Crystal; Symmetry; Case; Functional; Remark; CBM effective mass [m_e]; observed
cubic trilithium bismuthide; Fm-3m; -; GLLB-SC; -; 0.34; -
tetragonal Sr₂ZnN₂; I4/mmm; in the Ca₂ZnN₂ lattice; GLLB-SC; doubtful; 0.76; -
tetragonal rutile tin(IV) oxide; -; biaxially strained by -0.75% in the (001) plane; TPSS; -; 0.18; unstrained SnO2 (P42/mnm): electron mass = 0.3 m_e (density-of-states)
galena (lead sulphide); Fm-3m; +3% biaxial (111) strain at constant perpendicular cell length; GGA-PBEsol; doubtful: the gap is so narrow that the bands may be inverted; 0.15; PbS (Fm-3m): electron mass = 0.16 m_e (300 K, n-type, 1-17e17 cm-3, apparent Faraday mass assuming spherical energy surfaces, Faraday rotation)
CaAlSiH; P3m1; on the lattice of SrAlSiH; DFT-LDA; doubtful: the gap is so narrow that the bands may be inverted; 0.24; -
tetragonal Zn₂SeTe; P-4m2; +2% [001] uniaxial strain; GGA-PBEsol; -; 0.08; -
K3LiBr4; Pm-3m; -; PBE+D3; -; 0.45; -
trigonal YGaN₂; P3m1; -; GGA-PBE; -; 0.13; -
MgHgS2; P-4m2; +1% biaxial strain in the (001) plane; r²SCAN; -; 0.18; -
cubic NaLi₃Br₄; Pm-3m; -; GGA-PBE; -; 0.34; -
wurtzite magnesium monoxide; P6₃mc; -; GGA-PBEsol; -; 0.34; -
SrMg2Sb2; P-3m1; -; r²SCAN; -; 0.31; -